Computed values

According to PBEsol+DMFT, Pt8NiPd [#83] (+1.6% biaxial strain in the (001) plane, other dimensions held) has a largest lasting moment of a d shell in the paramagnet of 0.571 μB, a largest instantaneous moment of a d shell of 1.058 μB and a mass enhancement of the quasiparticles of 1.214.
According to MS-PBEl, BaCaSi [Pnma] (remark: doubtful: it includes the strain energy of another functional's geometry) has a formation energy of -0.4 eV per atom.
According to HSE06, TiMoCN [#119] (on the lattice of TiNbCN) has a computed band gap of 0.0 eV.
According to CAM-B3LYP, Cu2Al2SeTe3 [#5] has a volume of 26 Å³ per atom.
At the HSE06 level, ZrCuSn [#186] shows a formation energy of -0.5 eV per atom.
At the PBEsol level, Al2GeSe [#122] (+1% biaxial strain in the (001) plane) shows a lowest optical phonon at the zone centre (negative if imaginary) of 80.57 cm⁻¹.
According to r²SCAN, Mg2Zn3S4Te [R3m] (+1.5% biaxial strain in the (0001) plane, other dimensions held) has an energy relative to the unstrained cell of 4.385 meV/atom and a mean in-plane stress, positive in tension of 1.998 GPa.
According to r2SCAN+D3(BJ), BeS [#194] has a formation energy of -0.7 eV per atom. In experiments on BeS (F-43m), the formation enthalpy is -55.8 kcal/mol (298 K).
At the LDA level, HfRhPdSn [#216] (on the lattice of HfRhNiSn) shows a lowest optical phonon at the zone centre (negative if imaginary) of 97.45 cm⁻¹.
At the rVV10 level, MgGe2I6 [#12] shows a computed smallest direct gap of 2.317 eV.
According to HSE12+SOC, LuMo5 [#123] (+0.5% uniaxial strain along [100]) has a volume of 17 Å³ per atom.
At the PET-OMat-S (machine-learned potential) level, W5Cu [Cmmm] shows a highest zone-centre vibration of the computed cell of 193.9 cm⁻¹.
At the LDA level, Mg2SeI2 [P-3m1] shows a hole mass (harmonic mean over directions) of 0.483 m_e.
At the mTASK level, MgCd3Se2Te2 [#35] shows an electron effective mass of 0.19 electron masses.
At the MACE-MPA-0 (machine-learned potential) level, Cs5RbCl2Br4 [#12] shows a shear modulus (Hill average) of 5.27 GPa, a Young's modulus (Hill average) of 13.75 GPa, a highest zone-centre vibration of the computed cell of 109.7 cm⁻¹, an energy of mixing from Cs3ClBr2 and Rb3ClBr2 in the Immm structure of 2.489 meV/atom, a Poisson's ratio (Hill average) of 0.305 and a longitudinal speed of sound in a polycrystal of 2.350 km/s.
At the vdW-DF2 level, GaAlAs2 [Pmm2] (on the lattice of GaAlP2) shows a computed band gap of 1.6 eV.